| compound | symmetry | system | functional | result |
|---|---|---|---|---|
| CdBaS₂ | #166 | - | hybrid DFT (HSE06) | computed smallest direct gap 3.600 eV |
| Ga₃Cu₂ | #164 | uniaxial [0001] strain of +1.5% | r2SCAN+D3(BJ) | computed band gap 0.00 eV |
| Al₂CuZnNi₄ | #65 | - | hybrid DFT (HSE06) | computed band gap 0.00 eV |
| post-perovskite calcium tin oxide | - | uniaxial [100] strain of +1% | DFT (r2SCAN) | energy relative to the unstrained cell 1.287 meV/atom; uniaxial stress, positive in tension 3.369 GPa |